First-principles data

Compound  Symmetry  Case  Functional  Remark  Result
wurtzite AlN  P63mc  C on N's site next to O on N's site, charge -1, spin 1/2, about Cs symmetry, nucleus: N with 4 Al at 1.87 to 1.90 Å, 1.9 Å from the atom with the most spin, mean of 2 alike  r2SCAN on HSE06 geometries  this charge is never the stable one; in a test radical the isotropic part was over 25% off the all-electron value  isotropic ¹⁴N hyperfine coupling a 31.8 MHz; axial ¹⁴N hyperfine coupling b (A∥ = a + 2b) 1.98 MHz
h-BN  P63/mmc  Si on B's site, net spin 0 μB at charge +1 and 1 μB at charge 0  DD-r2SCAN  such values missed their lab check  relaxation energy (charge +1, from the geometry of charge 0) 1.92 eV
Ge dangling bond back-bonded to three Ge atoms near the HfO$_{2}$/Ge(001) interface  -  0.6 Å into the Ge from interface 1, the upper (001) face of Ge against HfO2, total charge 0, reaction: Ge• + H2O → Ge-OH + H  r2SCAN+rVV10  one path at one site in one model; the released atom ends up bonded, not free; not checked against measurements  forward barrier 0.76 eV; reverse barrier 0.11 eV; reaction energy (final less initial state) 0.66 eV
solid Pt(C9H5F5NO)2 (C9H5F5NO has SMILES [O-]C(=Cc1ccccn1)C(F)(F)C(F)(F)F)  -  molecular crystal, space group P21/c, 2 formula units per primitive cell, hypothetical packing copied from the Pd analogue  rev-vdW-DF2  this method missed its lab check on differences between like compounds; probably too high, as the crystal has no thermal expansion or disorder  sublimation entropy at 298 K and 1 bar 273 J/(mol K)
Cu (copper)  Fm$\bar{3}$m, #225  Co_Cu-H_i pair, 108-site supercell  PBEsol on rescaled r2SCAN geometries  not checked against measurements  binding energy (of the most stable configuration found, positive if they attract) 0.209 eV
alpha-quartz silicon(IV) oxide  P3$_{2}$21, #154  Mg substituting for Si neighboring S substituting for O, charge +1, spin 1/2, about C1 symmetry, nucleus: O with 2 Si at 1.62 Å, 2.95 Å from the atom with the most spin  HSE06 hybrid DFT  this charge is never the stable one  net p spin on the atom (in its PAW sphere) 0.011 electrons
H/Ru(0001) (1 ML, fcc hollow)  -  C atom (in C8H23N2Si; bonded to 3 H and C; 3.9 Å above the adsorbate-free surface's top heavy atom; one of 2 alike) of reacted SiH2(NEt2)2 (turned into C8H23N2Si (with H from the slab, on Ru)), coverage 0.63 per nm²  r2SCAN ΔSCF on r2SCAN+rVV10 geometries  not checked against measurements; other products may be lower; the hole is probably overscreened in this small cell  core-level C 1s binding-energy shift (relative to C bonded to 3 H and C in gaseous SiH2(NEt2)2, after adding the adsorbate-free surface's work function) -0.30 eV; final-state (screening) part of the C 1s shift (relative to C bonded to 3 H and C in gaseous SiH2(NEt2)2, after adding the adsorbate-free surface's work function) -1.52 eV
gaseous CoCp(NMe3)⁻  -  in loosely held pieces, anion of: (cyclopentadienyl)(trimethylamine)cobalt  ωB97M-V//ωB97X-D3(BJ)  the ion is at best metastable  ground-state spin multiplicity 4
clean nickel (111) surface  -  ordered monolayer of the amine C18H39N (R-NH2 → RNH2*, R = octadecyl), 5.5 molecules per nm², 2 per cell  rev-vdW-DF2  this kind of calculation missed its lab check; such changes were mostly too negative  change in work function on coating -3.41 eV
gaseous GeCl3(NHMe)  -  name: trichloro(methylamino)germane  G0W0@ωB97X-D3(BJ)//ωB97X-D3(BJ)  not checked against measurements  binding energy of occupied level 12 (counted from the highest, with levels of like energy grouped) 22.5 eV; binding energy of occupied level 13 (counted from the highest, with levels of like energy grouped) 25.1 eV; binding energy of occupied level 14 (counted from the highest, with levels of like energy grouped) 26.2 eV; binding energy of occupied level 15 (counted from the highest, with levels of like energy grouped) 28.1 eV
Ti$_{2}$AlN (titanium aluminum nitride)  P6$_{3}$/mmc, #194  MAX-phase structure, in tension along [10-10], other stresses relaxed  r2SCAN meta-GGA  this method missed its lab check  ideal tensile strength (first peak of the true stress) 25.8 GPa; ratio of the ideal strength to the Young's modulus 0.085
LaF$_{3}$(0001)  -  ligand transfer F* + HI → I* + HF, which hands I to a top La atom (originally bonded to 9 F), 1.33 nm² cell  rev-vdW-DF2//r2SCAN+rVV10  not checked against measurements; other bonds change too  reaction energy (from the most strongly bound state found to the separated products) 0.57 eV
substitutional defect As_Sn in an unsupported 1T-SnSe$_{2}$ sheet one monolayer thick  -  -  r2SCAN+rVV10  such values missed their lab check  transition level above valence band (+1/0) -0.04 eV; transition level below conduction band (+1/0) 1.14 eV; transition level relative to the vacuum level (+1/0) -6.37 eV; transition level above valence band (0/-1) 0.66 eV; transition level below conduction band (0/-1) 0.45 eV; transition level relative to the vacuum level (0/-1) -5.68 eV
Ti vacancy in a stack of monoclinic HfO2(001) between TiN(111) electrodes  -  in the electrode's outer plane at interface 1, at a site bonded to 1 Hf + 3 N + 1 O, 6.3×10¹³ per cm²  r2SCAN meta-GGA  one site in one model; the defect moves or rebonds away from this site; only its sign was checked against measurements  shift of the electron barrier (positive if the effective work function rises) 0.25 eV
scission of surface-bound SiH$_{3}$CH$_{2}$CHCH$_{2}$ into surface-bound CH$_{2}$CHCH$_{2}$ and SiH$_{3}$ on the Co/Si termination of CoSi$_{2}$(110)  -  -  RPBE//rev-vdW-DF2  the path may rise further; it probably has a faster way to split; only an estimate, as no saddle converged  activation barrier from the adsorbed reactant 1.31 eV; energy of the transition state relative to the gas-phase reactant 0.78 eV
hexagonal lanthanum sesquioxide  P$\bar{3}$m1, #164  N substituting for O neighboring N substituting for O, charge +2, spin 1, on the O site with 6 La at a mean 2.73 Å and the O site with 4 La at a mean 2.39 Å, about Cs symmetry, nucleus: La with 6 O at 2.31 to 2.75 Å and 1 N at 2.70 Å, 2.7 Å from the atom with the most spin  PBEsol on HSE06 geometries  the isotropic part lacks core polarization  isotropic ¹³⁹La hyperfine coupling a 30.5 MHz; axial ¹³⁹La hyperfine coupling b (A∥ = a + 2b) 7.52 MHz
O vacancy near the interface of amorphous SiO$_{2}$ on monolayer MoS$_{2}$  -  6.1 Å into the amorphous SiO2 from interface 1, at a site bonded to 2 Si  HSE06+D3(BJ)  one site in one model; a metastable level; this method missed its lab check  transition level above valence band of monolayer MoS2 (+2/+1) 0.65 eV; transition level below conduction band of monolayer MoS2 (+2/+1) 1.47 eV; transition level above valence band of amorphous SiO2 (+2/+1) 3.38 eV; transition level below conduction band of amorphous SiO2 (+2/+1) 4.10 eV; transition level above valence band of monolayer MoS2 (+1/0) 0.09 eV; transition level below conduction band of monolayer MoS2 (+1/0) 2.03 eV
zinc-blende GaAs  F-43m  Au on Ga's site, neutral, 2 unpaired electrons, 1e20 defects/cm³  HSE06 (partly with r2SCAN force constants) + T-matrix and Boltzmann transport  the same calculation in r2SCAN missed its lab check; leaves out scattering by the defect's spin or reorientation; rough, as its electronic state depends on the k-points  mean phonon-defect scattering rate from the force-constant change alone (0.5 THz) 0.51 ns⁻¹; mean phonon-defect scattering rate from the force-constant change alone (1 THz) 26 ns⁻¹; mean phonon-defect scattering rate from the force-constant change alone (1.5 THz) 180 ns⁻¹; mean phonon-defect scattering rate from the force-constant change alone (2 THz) 71 ns⁻¹; mean phonon-defect scattering rate from the force-constant change alone (3 THz) 53 ns⁻¹; mean phonon-defect scattering rate from the force-constant change alone (4 THz) 7.0 ns⁻¹
Zr segregant at the Ti-terminated Ru(0001)/TiN(111) coincidence interface  -  one solute atom per 1.01 nm², matched at 16:13 surface cells, rotated by 13.9°, TiN strained by 0.3% and 0.3%  DFT (PBEsol)  the same calculation in r2SCAN missed its lab check; an idealized interface, with no sites tried inside the TiN; the conductor would break within itself first  Rice-Wang change in the work of separation per solute atom (negative if embrittling) (solute on the TiN fracture surface) 1.49 eV
MgO  Fm-3m  Ni on Mg's site, net spin 1 μB at charge +1 and 2 μB at charge 0  r2SCAN meta-GGA  such values missed their lab check  effective phonon energy (charge +1, along the +1/0 configuration coordinate) 59 meV; relaxation energy (charge 0, from the geometry of charge +1) 1.37 eV; Huang Rhys factor (charge 0, from the geometry of charge +1) 20; effective phonon energy (charge 0, along the +1/0 configuration coordinate) 63 meV; emission width at 0 K (electron capture at charge +1) 0.76 eV
AlN (wurtzite), Be content 25% and Ti content 25% of cation sites  -  stress-free, one quasi-random Al24Be12Ti12N48 cell, lowest unconstrained path found for polarization reversal in 48 formula units  DFT (PBEsol)  not checked against measurements  switching barrier 52.0 meV per formula unit
a single Mn adatom at an A step (with a square microfacet) of Ti(0001)  -  -  DFT (PBEsol)  the adatom is metastable, as it's lower once it enters or rearranges the surface; the program warned about an electronic state; functionals disagree on its spin  energy at the step's foot relative to the terrace -0.860 eV
gaseous ZrCl2(NMe2)  -  name: dichloro(dimethylamido)zirconium  binary-encounter-Bethe (BEB) theory on G0W0 levels//ωB97X-D3(BJ)  not checked against measurements  electron-impact ionization rate coefficient (Maxwellian electrons, kT = 2 eV) 8.8e-16 m³/s; electron-impact ionization rate coefficient (Maxwellian electrons, kT = 3 eV) 5.7e-15 m³/s; electron-impact ionization rate coefficient (Maxwellian electrons, kT = 5 eV) 3.2e-14 m³/s; electron-impact ionization rate coefficient (Maxwellian electrons, kT = 10 eV) 1.5e-13 m³/s
amorphous ternary oxide containing indium and gallium in a mole ratio of 3 to 1  -  In atom (bonded to 5 O; 2.88 Å from the defect) at interstitial H (charge +1; as a hydroxyl; nearest metals In at 2.5 Å, In at 2.7 Å, In at 2.9 Å, In at 3.0 Å and In at 3.1 Å)  HSE06 on r2SCAN geometries  such values missed their lab check, which had only other elements; a learned potential made the glass  quadrupole coupling C_Q of ¹¹⁵In 153 MHz